Compound	Space group	System	Method	Remark	Result	experiment
Bi2Sb2Se3Te3	R3m	+1% uniaxial strain along [1-100]	PBE+D3	doubtful: the gap is so narrow that the bands may be inverted	direction-averaged hole mass mh (harmonic mean) 0.138 m0	-
CuSnO2	P4mm	-	DFT (LDA)	doubtful: it relaxed to a cell whose proportions differ from the given one's by over 8%	DOS within ~0.2 eV of EF 0.445 states/eV per atom; mean magnitude of the group velocity on the Fermi surface 3.445 10⁵ m/s	-
A15 Ti3Au	-	+1.6% (001) biaxial strain	vdW-DF-C09	-	calculated band gap 0.00 eV	unstrained Ti3Au (A15, Pm-3n): band gap 0 eV (a metal, no gap)
HfTiN	Cmmm	uniaxial strain ∥ [100]: -0.5%	SCAN	-	DOS within ~0.2 eV of EF 0.434 states/eV per atom	-
Cu2CdTiS4	I-42m	-2.25% (110) biaxial strain	DFT (r2SCAN)	without LO-TO splitting	ω_max(Γ) 422 1/cm	-
MnFeNi6	P4/mmm	+3% [001] uniaxial strain, lateral dimensions fixed	DFT-PBE	-	calculated band gap 0.00 eV	-
VNiSi	F-43m	-	DFT (r2SCAN)	-	lowest ω_opt(Γ) (< 0 if imaginary) 273.6 1/cm	-
Mn2FeSi	Fm-3m	-	DFT (LDA)	not the ground state	calculated band gap 0.00 eV	-